{"compound": "Br-modified (100) Si (2×1 reconstruction, starting termination of one H per dimer atom, 6.8 Br-for-H substitutions per nm²)", "system": "recoil ejection of Br from the surface, Br recoil perpendicular to and away from the surface, outermost site, 1 Br–Si surface bond, cell area 1.18 nm², 0 K", "method": "DFT (r2SCAN)", "Br–Si internuclear separation for the bond holding it to the surface before the recoil is applied [angstrom]": 2.22, "Bader partial charge on the recoil bromine atom before it is kicked [e]": -0.65}